{"compound": "dimerized Si(100)-(2×1) with one terminal Si-H bond per dimer atom", "system": "etch step (*Si)2(*SiH)Si• + PF5(g) → (*Si)2(*SiH)SiF + PF4(g) (the dangling bond taking F from PF5), 1.18 nm² cell", "method": "rev-vdW-DF2//r2SCAN+rVV10", "remark": "not checked against measurements", "adsorption energy ΔE_ads of the unreacted species (more negative = more strongly bound) [eV]": -0.46}
{"compound": "hydroxyl-terminated β-Ga2O3(010), 5.8 terminal OH and 5.8 bridging OH per nm²", "system": "reaction O-H* + AlCl3 → O-AlCl2* + HCl (first ligand exchange), 1.37 nm² cell", "method": "HSE06-D3(BJ)//r2SCAN+rVV10", "remark": "not checked against measurements", "E_ads of the unreacted molecule (negative = bound) [eV]": -2.52, "reaction energy ΔE, separated reactants → separated products [eV]": -1.70, "E(separated products, best site found) − E(separated reactants) [eV]": -2.54, "pre-desorption reaction energy, from separated reactants to adsorbed products [eV]": -2.19, "E_des (product) [eV]": 0.49}
{"compound": "α-cristobalite SiO2(101) at a hydroxyl coverage of 4.9 nm⁻² (one OH per silanol Si)", "system": "reaction O-SnMe(NMe2)2* + NH3 → O-SnMe(NH2)(NMe2)* + HNMe2 (co-reactant's ligand exchange; following O-H* + SnMe(NMe2)3 → O-SnMe(NMe2)2* + HNMe2; the grafted Sn is bonded to one O of the surface), 1.63 nm² cell", "method": "HSE06-D3(BJ)//r2SCAN+rVV10 with a ωB97M-V cluster correction", "remark": "not checked against measurements", "binding energy of the reactant to the surface (negative if bound) [eV]": -0.64, "overall reaction energy ΔE (isolated reactants → isolated products) [eV]": 0.01, "pre-desorption reaction energy E_rxn (vs. separated reactants) [eV]": -0.88, "energy cost of releasing the product molecule from the surface into the gas phase [eV]": 0.89}
{"compound": "β-Si3N4 (0001) surface with NH2 and NH densities of 6.0 and 6.0 nm⁻², respectively", "system": "reaction N-Zr(NEtMe)3* + NH3 → N-Zr(NH2)(NEtMe)2* + HNEtMe (co-reactant's ligand exchange; following N-H* + Zr(NEtMe)4 → N-Zr(NEtMe)3* + HNEtMe; the grafted Zr is bonded to one NH and one NH2 of the surface), 1.50 nm² cell", "method": "r2SCAN+rVV10", "remark": "not checked against measurements", "E_ads of the unreacted molecule (negative = bound) [eV]": -0.69, "reaction energy ΔE, separated reactants → separated products [eV]": 0.22, "E(separated products, best site found) − E(separated reactants) [eV]": -0.08, "pre-desorption reaction energy, from separated reactants to adsorbed products [eV]": -0.02, "E_des (product) [eV]": 0.24}
{"compound": "bare monoclinic HfO2(001)", "system": "etch step CH2F2(g) → CH2F (on 1 Hf and 1 O) + F (on 2 Hf), with the surface's Hf-O parted (CH2F2 breaking its C-F bond), 1.06 nm² cell", "method": "RPBE//r2SCAN+rVV10", "remark": "not checked against measurements; the surface is metastable, as it has a lower form", "adsorption energy E_ads prior to reaction, with negative values for exothermic adsorption [eV]": 0.01, "reaction energy from the separated reactants to the product [eV]": -2.17}
{"compound": "Ge(100)-(2×1), with one H on each dimer atom", "system": "etch step (*Ge)2(*GeH)Ge(OH) + H2O(g) → (*Ge)(*GeH)Ge(OH)2 + *GeH (H2O breaking the Ge-Ge back bond), 1.28 nm² cell", "method": "r2SCAN+rVV10", "remark": "not checked against measurements", "adsorption energy ΔE_ads of the unreacted species (more negative = more strongly bound) [eV]": -0.50, "reaction energy from separated reactants to product [eV]": 0.40}
{"compound": "clean InN(10-10) surface", "system": "reaction N2H4(g) → NH2* + NH2* (dissociative adsorption; NH2 goes to the N atom and NH2 to the In atom) at two top atoms that face each other across a trough (bare In and bare N), 1.61 nm² cell", "method": "r2SCAN+rVV10", "remark": "not checked against measurements", "E_ads of the unreacted molecule (negative = bound) [eV]": -1.92, "reaction energy relative to the separated reactants [eV]": -2.00}
{"compound": "fivefold site of GaF3(01-12)", "system": "ligand transfer F* + HCOOH → HCOO* + HF, which hands HCOO to a top Ga atom (originally bonded to 5 F), 2.01 nm² cell", "method": "rev-vdW-DF2//r2SCAN+rVV10", "remark": "not checked against measurements", "adsorption energy E_ads prior to reaction, with negative values for exothermic adsorption [eV]": -1.64, "overall reaction energy, separated reactants to separated products [eV]": -0.96, "energy of the adsorbed product state with respect to the separated reactants [eV]": -2.17, "reaction energy of the product desorption step [eV]": 1.22}
{"compound": "hydroxylated α-Al2O3 substrate, (0001) face, bridging OH site density 15.3 nm⁻²", "system": "reaction (O)2Al(OiPr)* + H2O → (O)2Al(OH)* + iPrOH (co-reactant's ligand exchange; following O-H* + AlMe2(OiPr) → O-AlMe(OiPr)* + CH4 and then O-H* + O-AlMe(OiPr)* → (O)2Al(OiPr)* + CH4; the grafted Al is bonded to two O and one OH of the surface), 1.37 nm² cell", "method": "rev-vdW-DF2//r2SCAN+rVV10", "remark": "not checked against measurements", "E_ads of the unreacted molecule (negative = bound) [eV]": -0.71, "reaction energy ΔE, separated reactants → separated products [eV]": 0.12, "pre-desorption reaction energy, from separated reactants to adsorbed products [eV]": -0.01, "E_des (product) [eV]": 0.13}
{"compound": "clean AlSb(110) surface", "system": "reaction PH3(g) → PH2* + H* (dissociative adsorption; PH2 goes to the Al atom and H to the Sb atom) at two bonded surface atoms (bare Al and bare Sb), 1.61 nm² cell", "method": "HSE06-D3(BJ)//r2SCAN+rVV10", "remark": "not checked against measurements", "E_ads of the unreacted molecule (negative = bound) [eV]": -1.15, "reaction energy relative to the separated reactants [eV]": -0.32, "E(product, best site found) − E(separated reactants) [eV]": -0.71}
{"compound": "(0001) facet of LaF3", "system": "ligand transfer F* + BF2Cl → Cl* + BF3, which hands Cl to a top La atom (originally bonded to 9 F), 1.33 nm² cell", "method": "ωB97M-V//r2SCAN+rVV10", "remark": "not checked against measurements", "adsorption energy E_ads prior to reaction, with negative values for exothermic adsorption [eV]": -1.37, "overall reaction energy, separated reactants to separated products [eV]": -0.86, "energy of the adsorbed product state with respect to the separated reactants [eV]": -1.31, "reaction energy of the product desorption step [eV]": 0.45}
{"compound": "otherwise H-saturated 3C-SiC(001)-2×1 slab", "system": "reaction BH3(g) → BH2* + H* (dissociative adsorption) at the two atoms of one dimer (bare Si and bare Si), 1.52 nm² cell", "method": "HSE06-D3(BJ)//r2SCAN+rVV10", "remark": "not checked against measurements", "E_ads of the unreacted molecule (negative = bound) [eV]": -1.91, "reaction energy relative to the separated reactants [eV]": -3.67}